Calculated properties

| Crystal | Space group | System | Theory | Remark | Result |
|---|---|---|---|---|---|
| Al0.75Sc0.25N (wurtzite), La content 4.17% of cation sites | - | zero stress, single Al34Sc12La2N48 SQS, monodomain state | DFT-PBEsol | the same calculation in r2SCAN+rVV10 missed its lab check | piezoelectric constant d33 16.5 pm/V; piezoelectric constant d31 -6.4 pm/V; piezoelectric constant d15 -4.4 pm/V; piezoelectric constant d33,f of a clamped film (along c) 9.63 pm/V |
| decomposition of adsorbed CHC(O)CCHCHC to adsorbed CCHCHCCO and adsorbed CH on the Rh(211) surface | - | - | harmonic transition-state theory on rev-vdW-DF2 | this method missed its lab check on barriers | log10 of the forward rate constant in s⁻¹ (200 °C) 4.4; log10 of the forward rate constant in s⁻¹ (300 °C) 6.1; log10 of the forward rate constant in s⁻¹ (400 °C) 7.2; log10 of the backward rate constant in s⁻¹ (300 °C, per site at unit coverages) 2.9 |
| amorphous In-Ga-Zn oxide (In:Ga:Zn = 1:2:1) | - | O atom (bonded to 2 Ga and 1 Zn; 3.56 Å from the defect) at interstitial H (charge -1; as a hydroxyl; nearest metals Ga at 2.5 Å, Ga at 2.6 Å, Ga at 2.9 Å, Ga at 3.0 Å and Zn at 3.2 Å) | LAK on r²SCAN geometries | such values missed their lab check; a learned potential made the glass; metals trap two of the electrons, and in HSE06 such forms are almost never as stable as charge +1 | quadrupole coupling C_Q of ¹⁷O 4.76 MHz |
| Os2Al3 | I4/mmm | - | PBEsol + defect scattering theory | not checked against measurements; spin-orbit coupling would change it | residual resistivity per at.% of excess Al (dilute limit, with Al on Os's site as the compensating defect) 51.5 μΩ cm |
| sp²-bonded amorphous BN | - | one Kr atom, transition state at the bottleneck of one cell, ring of 7 B and 7 N atoms, centered 0.92 Å from the nearest atom of the unperturbed glass, shortest Kr–B distance 1.93 Å | r²SCAN+rVV10 | the glass is a bond-switching model; bonds of the glass change | Bader charge of Kr 0.02 e; largest displacement of an atom of the glass 2.39 Å; strain energy of the glass 4.65 eV; strain energy that stays once the gas is removed 2.88 eV |
| cubic W (tungsten) | Im-3m | free-standing [100] nanowire (d = 0.62 nm), 6 atoms per unit cell, T = 300 K, transport along the wire axis | PBEsol + non-self-consistent spin-orbit coupling on rescaled r²SCAN geometries | not checked against measurements; very sensitive to the Fermi level | ballistic conductance (Fermi level shifted by -0.2 eV) 6.48 G₀; ballistic conductance (Fermi level shifted by -0.1 eV) 6.46 G₀; ballistic conductance (Fermi level shifted by +0.1 eV) 1.36 G₀; ballistic conductance (Fermi level shifted by +0.2 eV) 2.84 G₀ |
| pristine NiAl(110) | - | Ti atom (bonded to 4 F, and to Ni of the surface) of intact adsorbed TiF4, coverage 1.08 × 10¹⁴ cm⁻² | r²SCAN ΔSCF on r²SCAN+rVV10 geometries | its lab check passed, but had no case like this; its calibration, in a metal, may not carry over; less sure for a transition metal in a compound | core-level Ti 2p3/2 binding energy (from the Fermi level, calibrated to one measured line) 455.78 eV |
| the gas-phase reaction Al(CH3CH(CH2)CH3)Br2 → AlHBr2 + CH3C(CH2)CH3 | - | - | PBE0-D3(BJ) | the same calculation in ωB97M-V missed its lab check | reaction enthalpy at 298 K 124.4 kJ/mol; reaction entropy at 298 K and 1 bar 159 J/(mol K) |
| Ti located at the Σ5 (001) twist grain boundary of fcc Ir | - | replacing Ir at the most open boundary site, coverage of one solute atom per 0.74 nm² | DFT-r2SCAN | this method missed its lab check | segregation energy from a substitutional site in bulk Ir (negative if bound) 0.02 eV |
| pyridine adsorbed on bare monoclinic HfO2(-111) | - | coverage 0.76 per nm², intact | rev-vdW-DF2//r²SCAN+rVV10 | - | adsorption energy (negative if bound) -1.34 eV |
| amorphous SiO2 with 4.1 OH per nm² | - | surface Si atom (bonded to 3 O, and to Si of the adsorbate; 3.4 Å below the adsorbate-free surface's top heavy atom) beside reacted SiH2 (inserted into a surface Si-O bond), coverage 0.69 per nm² | PBEsol ΔSCF on r²SCAN+rVV10 geometries | its lab check passed, but had no case like this; one small patch, and a learned potential made the glass; the surface is metastable, as it has a lower form; other products may be lower | core-level Si 2p3/2 binding energy (from the vacuum level of the adsorbate-free surface, calibrated to one measured line) 107.87 eV; core-level Si 2p3/2 binding-energy shift (relative to the substrate's own line) -0.72 eV |
| reaction Ru(dmbd)(CO)3* → Ru(dmbd)(CO)2* + CO* on Al-terminated RuAl(100) | - | dmbd: 2,3-dimethylbutadiene | RPBE//rev-vdW-DF2 | the reactant is unbound in this method, so this means little | activation barrier from the adsorbed reactant 0.85 eV |
| Ti/Al3Ti(110) adlayer system with atomic Ti on the Al termination | - | lateral cell area: 1.4 nm² | r²SCAN+rVV10//rev-vdW-DF2 | not checked against measurements; lies above a mixture of thinner and denser layers in rev-vdW-DF2; the program warned about an electronic state | mean formation energy per adsorbate (2.9 per nm², against Ti(s)) 0.35 eV; mean formation energy per adsorbate (4.3 per nm², against Ti(s)) 0.37 eV; mean formation energy per adsorbate (12.9 per nm², against Ti(s)) 0.25 eV; mean formation energy per adsorbate (15.7 per nm², against Ti(s)) 0.28 eV |
| wurtzite AlN with B on 16.7% of the cation sites | - | (0001) film at +1% biaxial strain, one quasi-random Al40B8N48 cell | DFT (LDA) | not checked against measurements | static permittivity perpendicular to c (at fixed strain) 9.04; static permittivity along c (at fixed strain) 10.31 |
| near-interfacial V_O defect containing 2 added H atoms, a-HfO2 on a-InGa3Zn2O8 | - | a-HfO2 side of interface 1, d = 5.8 Å | DFT-r2SCAN | one site in one model; one charge is only metastable; the passivant doesn't stay bonded at the defect; the same calculation in HSE06 missed its lab check | transition level above valence band of amorphous InGa3Zn2O8 (+4/+3) 3.89 eV; transition level above valence band of amorphous InGa3Zn2O8 (+4/+2) 2.26 eV |
| amorphous In-Ga-Zn oxide (In:Ga:Zn = 2:3:1) | - | Ga atom (bonded to 4 O and 1 H; to 5 O without the defect; 1.92 Å from the defect) at interstitial H (charge -1; as H on metal; nearest metals Ga at 1.5 Å, Ga at 1.9 Å, Ga at 3.1 Å, Ga at 3.6 Å and In at 3.8 Å) | DFT-r2SCAN | not checked against measurements; a learned potential made the glass; usually not the lowest form at this charge; includes a lasting rearrangement of the glass; without the cell's charged background, about 0.2 eV higher per unit of positive charge; with the core hole its sign may differ | initial-state Ga 1s binding-energy shift (relative to its element's mean in the defect-free film) 0.05 eV; initial-state Ga 1s binding-energy shift (relative to the same atom without the defect) 0.01 eV |